Computed values

* Zn9CaSi2 (I4_1/amd, #141), (101) surface: r2SCAN meta-GGA work function 4.5 eV
* Rb3Au3Zn4 (P-3m1), (01-13) surface: DFT-LDA work function 2.9 eV
* InBa4O (Cmcm, #63), (010) surface: r2SCAN+rVV10 work function 2.3 eV
* AuSb2 (Pa-3), (100) surface: r2SCAN meta-GGA work function 4.6 eV
* A15 IrMo3, (210) surface: GGA-PBEsol work function 4.6 eV
* PbMg2N (R-3m, #166), (10-14) surface: r2SCAN meta-GGA work function 3.9 eV
* TcMo (P-3m1, #164), (11-20) surface: r2SCAN+rVV10 work function 4.8 eV
* Sc2B2S (P-6m2, #187), (0001) surface: r2SCAN meta-GGA work function 5.2 eV
* YMgAu4 (F-43m), (110) surface: r2SCAN meta-GGA work function 3.9 eV
* SnAuCa (F-43m, #216), (110) surface: r2SCAN meta-GGA work function 3.5 eV
* Zn12Cu3Ca2Li2 (R-3m, #166), (10-11) surface: r2SCAN meta-GGA work function 3.7 eV
* GaMg3N (Pm-3m, #221), (310) surface: GGA-PBEsol work function 3.6 eV
* Re4W3Al4NaO27 (P2_1, #4), (101) surface: r2SCAN meta-GGA work function 5.7 eV
* Ag3Li (I4/mmm, #139), (100) surface: r2SCAN meta-GGA work function 3.8 eV
* ScSbSe (P4/nmm), (102) surface: r2SCAN meta-GGA work function 4.7 eV
* TcMo2Si (P4_2/mmc, #131), (210) surface: r2SCAN meta-GGA work function 4.4 eV
* dimolybdenum phosphide (P-62m, #189), (30-32) surface: r2SCAN meta-GGA work function 4.3 eV
* InRu2P (Pmmn, #59), (001) surface: r2SCAN meta-GGA work function 3.7 eV
* AuLa5Te4 (I4/mmm, #139), (001) surface: r2SCAN meta-GGA work function 2.7 eV
* Li2Ti3N4 (R-3m), (0001) surface: r2SCAN meta-GGA work function 2.6 eV
* MnNi4Al2Si (R-3m), (11-20) surface: r2SCAN meta-GGA work function 4.8 eV
* Hf3BeB5 (P-62m), (30-32) surface: GGA-PBEsol work function 4.0 eV
* WErB4 (Pbam, #55), (010) surface: r2SCAN meta-GGA work function 4.5 eV
* Ni2GaO4 (Fd-3m), (310) surface: r2SCAN meta-GGA work function 5.6 eV
* TiNbRu2 (Cmmm), (110) surface: r2SCAN meta-GGA work function 3.9 eV
* Nb2Ti2C3N (R-3m, #166), (01-18) surface: r2SCAN meta-GGA work function 3.5 eV
* PtSi2 (Fm-3m), (110) surface: r2SCAN meta-GGA work function 4.8 eV
* ReW (P4/nmm, #129), (112) surface: GGA-PBEsol work function 4.2 eV
* Li2PtSi3 (P63/mmc), (10-10) surface: r2SCAN meta-GGA work function 4.0 eV
* gallium monophosphide (P6_3/mmc, #194), (11-21) surface: r2SCAN meta-GGA work function 5.0 eV; vs lab value: GaP (F-43m): work function 4.7 eV
* Sn4InSr (Immm, #71), (103) surface: r2SCAN meta-GGA work function 3.7 eV
* ZnYSi (P6_3/mmc, #194), (10-13) surface: r2SCAN meta-GGA work function 3.6 eV